Simulation summary

Q: What does harmonic transition-state theory on r2SCAN+rVV10//rev-vdW-DF2 give for the reaction CH3CH2OH* → CH3CHOH* + H* on Ru(0001) precovered with 5.9 Cl per nm² (1.02 nm² cell) (remark: the same calculation in rev-vdW-DF2 missed its lab check on clean surfaces' barriers)?
A: The log10 of the forward rate coefficient in s⁻¹ at 200 °C is 3.4, the log10 of the forward rate coefficient in s⁻¹ at 300 °C is 4.8, the log10 of the forward rate coefficient in s⁻¹ at 400 °C is 5.9 and the 300 °C reverse rate constant per site at unit coverages, log10(k/s⁻¹) is 7.6.

Q: What does harmonic transition-state theory on rev-vdW-DF2 give for the splitting of Mo(acac)2 adsorbed on Mo(111) into surface-bound Mo(CH3C(O)CHC(CH2)O)(acac) and one H adatom (acac: acetylacetonate) (remark: this method missed its lab check on barriers)?
A: The log10 of the forward rate coefficient in s⁻¹ at 200 °C is 6.4, the log10 of the forward rate coefficient in s⁻¹ at 300 °C is 7.7, the log10 of the forward rate coefficient in s⁻¹ at 400 °C is 8.5 and the 300 °C reverse rate constant per site at unit coverages, log10(k/s⁻¹) is 3.8.

Task: estimate the harmonic transition-state theory on rev-vdW-DF2 result for the reaction CHNH2* → CNH2* + H* on Al/Cu-terminated η2-CuAl(001) (axes b < c < a) (remark: this method missed its lab check on barriers).
Answer: log10 of the forward rate coefficient in s⁻¹ at 200 °C -0.6, log10 of the forward rate coefficient in s⁻¹ at 300 °C 2.0, log10 of the forward rate coefficient in s⁻¹ at 400 °C 3.8 and 300 °C reverse rate constant per site at unit coverages, log10(k/s⁻¹) 8.9

Task: estimate the harmonic transition-state theory on rev-vdW-DF2 result for the reaction (CH3)2NNH2* → CH3N(CH2)NH2* + H* on Rh(111) precovered with 1.9 (Cp) per nm² (1.57 nm² cell) (remark: this method missed its lab check on clean surfaces' barriers; may be too fast, as any rise to the separated fragments isn't counted).
Answer: log10 of the forward rate coefficient in s⁻¹ at 200 °C 6.5, log10 of the forward rate coefficient in s⁻¹ at 300 °C 7.5 and log10 of the forward rate coefficient in s⁻¹ at 400 °C 8.3

Task: estimate the harmonic transition-state theory on r2SCAN+rVV10//rev-vdW-DF2 result for the reaction Ti(CH3)2Cp2* + H* → Ti(CH3)Cp2* + CH4* on Si-terminated C54-TiSi2(111) precovered with 13.2 H per nm² (1.82 nm² surface supercell) (remark: the same calculation in rev-vdW-DF2 missed its lab check on clean surfaces' barriers; the surface itself rearranges; the layer rearranges into a lower form than its reference; the layer has a lower arrangement that the search missed; the search may have missed a lower arrangement of the layer; may include a further rebuilding of the surface; only an estimate, as no saddle converged; may be too fast, as any rise to the separated fragments isn't counted).
Answer: log10 of the forward rate coefficient in s⁻¹ per surface site at 200 °C, for unit coverages of the reactants 1.6, log10 of the forward rate coefficient in s⁻¹ per surface site at 300 °C, for unit coverages of the reactants 3.5 and log10 of the forward rate coefficient in s⁻¹ per surface site at 400 °C, for unit coverages of the reactants 4.9

Task: estimate the harmonic transition-state theory on RPBE//rev-vdW-DF2 result for Al(CH3)2BrCl* splitting into Al(CH3)BrCl* and CH3* on the (110) facet of D0₂₃-ZrAl3, Al-terminated.
Answer: log10 of the forward rate coefficient in s⁻¹ at 200 °C -1.4, log10 of the forward rate coefficient in s⁻¹ at 300 °C 0.9, log10 of the forward rate coefficient in s⁻¹ at 400 °C 2.5 and 300 °C reverse rate constant per site at unit coverages, log10(k/s⁻¹) -2.2

Task: estimate the harmonic transition-state theory on optB88-vdW//rev-vdW-DF2 result for CoH(PF3)4* → Co(PF3)4* + H* on Si-terminated CoSi2(111) with 6.1 Si/nm² preadsorbed (1.49 nm² surface supercell) (remark: the same calculation in rev-vdW-DF2 missed its lab check on clean surfaces' barriers; the barrier may be too low, as DFT didn't follow the whole path).
Answer: log10 of the forward rate coefficient in s⁻¹ at 200 °C 9.1, log10 of the forward rate coefficient in s⁻¹ at 300 °C 9.7, log10 of the forward rate coefficient in s⁻¹ at 400 °C 10.1 and base-10 logarithm of the reactive sticking coefficient at 300 °C -0.5

Task: estimate the harmonic transition-state theory on rev-vdW-DF2 result for the reaction TiCp2* → Ti(cyclo[CCHCHCHCH])(Cp)* + H* on Si/Ti-terminated Ti5Si3(0001) (remark: this method missed its lab check on barriers; the program warned about an electronic state).
Answer: log10 of the forward rate coefficient in s⁻¹ at 200 °C 4.8, log10 of the forward rate coefficient in s⁻¹ at 300 °C 6.2 and log10 of the forward rate coefficient in s⁻¹ at 400 °C 7.1

Q: What does harmonic transition-state theory on RPBE//rev-vdW-DF2 give for EtCp elimination from Al(N(CH3)2)2(EtCp)* to Al(N(CH3)2)2* + EtCp* on the Al-terminated NiAl(100) slab (remark: an adsorbate's ring lies on the surface, and has nearly left its metal; the barrier may be far too high, as the path may not begin at the reactant's lowest pose; an earlier saddle may be higher; no saddle was found on the path)?
A: The log10 of the forward rate coefficient in s⁻¹ at 200 °C is 13.0, the log10 of the forward rate coefficient in s⁻¹ at 300 °C is 13.1 and the log10 of the forward rate coefficient in s⁻¹ at 400 °C is 13.1.

Task: estimate the harmonic transition-state theory on RPBE//rev-vdW-DF2 result for the reaction Pt(CH2CHCH2)2* → Pt(CH2CHCH2)(CH2CHCH)* + H* on Si-terminated PtSi(011) (axes b < a < c) precovered with 5.7 Cl per nm² (1.58 nm² surface supercell) (remark: the layer rearranges into a higher form than its reference, and a lower one may exist; the barrier may be too low, as DFT didn't follow the whole path; may be too fast, as any rise to the separated fragments isn't counted; the reactant is unbound in this method, so this means little).
Answer: log10 of the forward rate coefficient in s⁻¹ at 200 °C 5.0, log10 of the forward rate coefficient in s⁻¹ at 300 °C 6.3 and log10 of the forward rate coefficient in s⁻¹ at 400 °C 7.3

Task: estimate the harmonic transition-state theory on RPBE//rev-vdW-DF2 result for *CHCF2 → *CCF2 + *H over Ir(100) (remark: the saddle has no imaginary mode on a rigid slab).
Answer: log10 of the forward rate coefficient in s⁻¹ at 200 °C 6.7, log10 of the forward rate coefficient in s⁻¹ at 300 °C 7.9, log10 of the forward rate coefficient in s⁻¹ at 400 °C 8.7 and 300 °C reverse rate constant per site at unit coverages, log10(k/s⁻¹) 3.9

Q: What does harmonic transition-state theory on r2SCAN+rVV10//rev-vdW-DF2 give for the reaction Ni(CH2CHCH2)* + H* → Ni* + CH3CHCH2* on Al-terminated Ni2Al3(10-11) (remark: the same calculation in rev-vdW-DF2 missed its lab check on barriers; the surface itself rearranges; the saddle is only one stage's, and another may be higher; DFT didn't follow the whole path)?
A: The log10 of the forward rate coefficient in s⁻¹ per surface site at 200 °C, for unit coverages of the reactants is -5.9, the log10 of the forward rate coefficient in s⁻¹ per surface site at 300 °C, for unit coverages of the reactants is -2.7 and the log10 of the forward rate coefficient in s⁻¹ per surface site at 400 °C, for unit coverages of the reactants is -0.5.

Q: What does harmonic transition-state theory on rev-vdW-DF2 give for the reaction Al(dmap)Cl2* → AlCl2* + dmap* on Al/Cu-terminated θ-CuAl2(101) (dmap: 1-dimethylamino-2-propoxide) (remark: this method missed its lab check on barriers)?
A: The log10 of the forward rate coefficient in s⁻¹ at 200 °C is -1.0, the log10 of the forward rate coefficient in s⁻¹ at 300 °C is 1.5, the log10 of the forward rate coefficient in s⁻¹ at 400 °C is 3.4, the 300 °C reverse rate constant per site at unit coverages, log10(k/s⁻¹) is 5.9 and the base-10 logarithm of the reactive sticking coefficient at 300 °C is -2.2.

Q: What does harmonic transition-state theory on r2SCAN+rVV10//rev-vdW-DF2 give for the elementary step H2O* + I* → HI* + OH* on Pt(111) (remark: the same calculation in rev-vdW-DF2 missed its lab check on barriers; probably too high; no saddle, and the path may rise further)?
A: The log10 of the forward rate coefficient in s⁻¹ per surface site at 200 °C, for unit coverages of the reactants is -11.0, the log10 of the forward rate coefficient in s⁻¹ per surface site at 300 °C, for unit coverages of the reactants is -6.8 and the log10 of the forward rate coefficient in s⁻¹ per surface site at 400 °C, for unit coverages of the reactants is -3.9.

Q: What does harmonic transition-state theory on r2SCAN+rVV10//rev-vdW-DF2 give for Si2H6* → 2 SiH3* on Si-terminated tetragonal MoSi2(112) with 5.6 I/nm² preadsorbed (1.24 nm² surface supercell) (remark: the same calculation in rev-vdW-DF2 missed its lab check on clean surfaces' barriers; the surface itself rearranges; the barrier may be far too high, as the path may not begin at the reactant's lowest pose; the layer rearranges into a higher form than its reference, and a lower one may exist; the search may have missed a lower arrangement of the layer)?
A: The log10 of the forward rate coefficient in s⁻¹ at 200 °C is -8.1, the log10 of the forward rate coefficient in s⁻¹ at 300 °C is -4.8, the log10 of the forward rate coefficient in s⁻¹ at 400 °C is -2.4 and the 300 °C reverse rate constant per site at unit coverages, log10(k/s⁻¹) is -2.0.

Q: What does harmonic transition-state theory on optB88-vdW//rev-vdW-DF2 give for the reaction SiHCH3* → SiCH3* + H* on Ni/Si-terminated NiSi(010) (axes b < a < c) (remark: the same calculation in rev-vdW-DF2 missed its lab check on barriers; no saddle was found on the path)?
A: The log10 of the forward rate coefficient in s⁻¹ at 200 °C is 11.8, the log10 of the forward rate coefficient in s⁻¹ at 300 °C is 12.1, the log10 of the forward rate coefficient in s⁻¹ at 400 °C is 12.4 and the 300 °C reverse rate constant per site at unit coverages, log10(k/s⁻¹) is 10.1.